First-principles data

| Formula | Symmetry | Case | Theory | Remark | Result |
|---|---|---|---|---|---|
| ordered Hf<sub>0.5</sub>Zr<sub>0.5</sub>O<sub>2</sub> | Pc, no. 7 | Ti<sub>Hf</sub>-Al<sub>Hf</sub>, polar orthorhombic phase, Hf and Zr in alternate (001) planes, charge -2, spin 1/2, about C1 symmetry, nucleus: O with 2 Zr at 2.09 to 2.22 Å, 1 Al at 2.10 Å and 1 Ti at 2.12 Å, 2.12 Å from the atom with the most spin | DD-PBE0 on HSE06 geometries | the sign means little, as η is near 1 | quadrupole coupling eQVzz/h of ¹⁷O 0.79 MHz |
| HfO2 | Pca21 | Mg on Hf's site next to Ti on Hf's site, charge -1, spin 1/2, about C1 symmetry, nucleus: O with 1 Mg at 2.08 Å and 2 Hf at 2.24 to 2.25 Å, with the most spin | r2SCAN on HSE06 geometries | this charge is never the stable one; the electron may be partly the host's own | quadrupole coupling eQVzz/h of ¹⁷O -12.8 MHz; net spin on the atom (in its Voronoi cell) 0.764 electrons |
| rutile (TiO<sub>2</sub>) | - | F<sub>O</sub>-F<sub>O</sub>, charge +1, spin 1/2, about C1 symmetry, nucleus: O with 3 Ti at 1.86 to 2.04 Å, 2.04 Å from the atom with the most spin | PBEsol on HSE06 geometries | this charge is never the stable one; the sign means little, as η is near 1 | quadrupole coupling eQVzz/h of ¹⁷O -1.18 MHz |
| α-Al<sub>2</sub>O<sub>3</sub> | R-3c, no. 167 | Si<sub>Al</sub>-La<sub>Al</sub>, charge 0, spin 1/2, about C1 symmetry, nucleus: O with 1 Si at 1.72 Å and 3 Al at 1.92 to 2.09 Å, 1.72 Å from the atom with the most spin | HSE | this charge is never the stable one; the sign means little, as η is near 1 | quadrupole coupling eQVzz/h of ¹⁷O 3.07 MHz; field-gradient asymmetry η 0.98 |
| HfSiO<sub>4</sub> | I4<sub>1</sub>/amd, no. 141 | V<sub>O</sub>-Ti<sub>Hf</sub>, charge -1, spin 1/2, about Cs symmetry, nucleus: O with 1 Si at 1.64 Å, 1 Hf at 2.09 Å and 1 Ti at 2.21 Å, 2.21 Å from the atom with the most spin | r2SCAN on HSE06 geometries | the sign means little, as η is near 1 | quadrupole coupling eQVzz/h of ¹⁷O -3.15 MHz |
| alpha-quartz SiO<sub>2</sub> | P3<sub>2</sub>21, no. 154 | Tc<sub>Si</sub> center, charge 0, spin 1/2, about C2 symmetry, nucleus: O with 1 Si at 1.62 Å and 1 Tc at 1.86 Å, 1.86 Å from the atom with the most spin, mean of 2 alike | r2SCAN on HSE06 geometries | the ground state is unsure | quadrupole coupling eQVzz/h of ¹⁷O -4.90 MHz; net spin on the atom (in its Voronoi cell) 0.051 electrons |
| hexagonal La2O3 | P-3m1 | F on O's site next to a vacancy of La, charge -3, spin 1/2, on the O site with 4 La at a mean 2.39 Å, about Cs symmetry, nucleus: O with 4 La at 2.33 to 2.43 Å, 2.43 Å from the atom with the most spin, mean of 2 alike | r2SCAN on HSE06 geometries | - | quadrupole coupling eQVzz/h of ¹⁷O 0.92 MHz; net spin on the atom (in its Voronoi cell) 0.065 electrons |
| 4H-SiC | P6<sub>3</sub>mc, no. 186 | Ti<sub>Si</sub>-O<sub>C</sub>, 4H polytype, charge +1, spin 1/2, on the hexagonal site of C and the quasi-cubic site of Si, about Cs symmetry, nucleus: O with 3 Si at 1.90 to 1.92 Å and 1 Ti at 2.13 Å, part of the defect, 2.13 Å from the atom with the most spin | r2SCAN on HSE06 geometries | - | quadrupole coupling eQVzz/h of ¹⁷O 4.15 MHz; net spin on the atom (in its Voronoi cell) 0.038 electrons |
| sinoite (Si<sub>2</sub>N<sub>2</sub>O) | - | P<sub>Si</sub>-B<sub>Si</sub>, charge -1, spin 1/2, about C1 symmetry, nucleus: O with 1 Si at 1.63 Å and 1 P at 1.65 Å, 1.65 Å from the atom with the most spin | r2SCAN on HSE06 geometries | this charge is never the stable one | quadrupole coupling eQVzz/h of ¹⁷O -6.95 MHz; net spin on the atom (in its Voronoi cell) 0.108 electrons |
| monoclinic Ga<sub>2</sub>O<sub>3</sub> | - | S<sub>O</sub>-Mg<sub>Ga</sub>, charge 0, spin 1/2, on the O site with 3 Ga at a mean 1.91 Å and the Ga site with 6 O at a mean 2.00 Å, about C1 symmetry, nucleus: O with 3 Ga at 1.86 to 2.03 Å and 1 Mg at 2.14 Å, 2.98 Å from the atom with the most spin | DD-PBE0 on HSE06 geometries | this charge is never the stable one; the sign means little, as η is near 1 | quadrupole coupling eQVzz/h of ¹⁷O 3.14 MHz |
| cubic In<sub>2</sub>O<sub>3</sub> | - | N<sub>O</sub>-Ga<sub>In</sub>, charge +2, spin 1/2, on the In site with 6 O at a mean 2.19 Å, about C1 symmetry, nucleus: O with 1 Ga at 2.05 Å and 3 In at 2.16 to 2.20 Å, 2.92 Å from the atom with the most spin | r2SCAN on HSE06 geometries | - | quadrupole coupling eQVzz/h of ¹⁷O -1.49 MHz; net spin on the atom (in its Voronoi cell) 0.022 electrons |
| monoclinic ZrO<sub>2</sub> | - | substitutional vanadium on the zirconium site, charge -2, spin 3/2, about C1 symmetry, nucleus: O with 2 Zr at 2.00 to 2.03 Å and 1 V at 2.09 Å, 2.09 Å from the atom with the most spin | r2SCAN on HSE06 geometries | - | quadrupole coupling eQVzz/h of ¹⁷O -0.46 MHz; net spin on the atom (in its Voronoi cell) 0.033 electrons |